First-principles data

r2SCAN meta-GGA run on LaZr3C2N2(01-15) slab (R-3m) finished: surface energy σ = 1.49 J/m2
r2SCAN meta-GGA run on Cr5B3(103) slab (I4/mcm), no spin finished: surface energy σ = 3.77 J/m2
HSE06 hybrid DFT run on Rb2GdScO4 (P2/m) finished: calculated VBM–CBM gap = 4.69 eV
r2SCAN meta-GGA run on Sr27O26Te (Fm-3m) finished: cell volume per atom = 17.9 Å^3/atom
r2SCAN meta-GGA run on V15TlS2 (I4/mmm) finished: formation energy per atom = -0.23 eV/atom
DFT (PBEsol) run on Ta2IrC2 (I4/mmm) finished: net magnetization = 0.00 Bohr magnetons per atom
r2SCAN meta-GGA run on YbAgSn (P-6m2) finished: shear modulus G = 38 GPa, modulus of elasticity in tension = 94 GPa
r2SCAN meta-GGA run on InV3O8 (P2_1/m) finished: mass density = 4.04 g cm⁻³, E_hull (compound itself excluded from the hull) = 156 meV per atom, cohesive energy (E_coh) = 5.56 eV/atom